Computed values

When Au3CuNi2Sn2 intermetallic [Amm2, No. 38] is calculated with PBEsol, the density of states within about 0.4 eV of the Fermi energy is 0.496 states/eV per atom.

When ZrTa4C5 [R-3m] is calculated with r2SCAN, the unit cell dimension a is 3.189 Å and the c lattice constant is 39.10 Å.